DFT results

With HSE06 on r2SCAN geometries, we obtain for an O vacancy with one H 2.3 Å away (charge 0; as H on metal; the missing O was bonded to 2 Ga and 1 Zn; the metals nearest to the vacant site are Ga at 1.6 Å, Zn at 2.6 Å, Ga at 2.9 Å, Zn at 3.4 Å and Ga at 3.4 Å) in amorphous multicomponent oxide with In, Ga and Zn cations in a mole ratio of 2:3:1 (remark: not checked against measurements; a learned potential made the glass; this form is never the stable one in HSE06) a root-mean-square width of the entire electron spin resonance spectrum arising from indium, gallium and hydrogen hyperfine interactions of 141.5 mT, a square root of the second central moment of the full EPR spectrum due to In, Ga and H hyperfine interactions without the nucleus contributing most of 26.5 mT and a spin-density participation ratio normalised to a cell of about 170 atoms of 0.018.
With LAK on r2SCAN geometries, we obtain for an O vacancy holding one H (charge 0; as H on metal; the missing O was bonded to 1 In and 2 Zn; nearest metals Zn at 1.9 Å, In at 2.2 Å, Zn at 2.2 Å, In at 2.8 Å and Zn at 3.1 Å) in amorphous In-Ga-Zn oxide (In:Ga:Zn = 2:1:3) (remark: not checked against measurements; a learned potential made the glass; it may ionize in a larger cell; this form is never the stable one in HSE06) a root-mean-square width of the entire electron spin resonance spectrum arising from indium, gallium and hydrogen hyperfine interactions of 14.5 mT, a square root of the second central moment of the full EPR spectrum due to In, Ga and H hyperfine interactions without the nucleus contributing most of 12.6 mT and a spin-density participation ratio normalised to a cell of about 160 atoms of 0.035.